Calculated properties

compound  symmetry  functional  result
CoMnTeO6  P42nm  r2SCAN+U  μ_Co 2.53 Bohr magnetons; μ_Mn 2.81 Bohr magnetons
C9H16CuN2O7  P-1  r2SCAN+rVV10  μ_Cu 0.67 Bohr magnetons
Eu(SH)Br  P63mc  r2SCAN+rVV10  μ_Eu 6.85 Bohr magnetons
Ag3RuBr7  Cm  r2SCAN+rVV10  μ_Ru 1.24 Bohr magnetons
Eu2Cr2O7  C2/m  r2SCAN+U  μ_Eu 6.23 Bohr magnetons; μ_Cr 1.31 Bohr magnetons
VMn2Pd9  P4/mmm  r2SCAN meta-GGA  μ_V -1.66 Bohr magnetons; μ_Mn 4.16 Bohr magnetons
Cr(PO4)F  C2/c  r2SCAN+U  μ_Cr 1.79 Bohr magnetons; μ_F 0.03 Bohr magnetons
LaPtO3  P21/m  r2SCAN meta-GGA  μ_Pt 0.38 Bohr magnetons
MnCu5  C2/m  r2SCAN meta-GGA  μ_Mn 3.83 Bohr magnetons
FeNi2PdPt  P21/m  r2SCAN meta-GGA  μ_Fe 3.27 Bohr magnetons; μ_Pd 0.31 Bohr magnetons; μ_Pt 0.35 Bohr magnetons
CrCoB  Fmmm  r2SCAN meta-GGA  μ_Co 1.12 Bohr magnetons
VFe5Ni6  C2/m  r2SCAN meta-GGA  μ_V -1.47 Bohr magnetons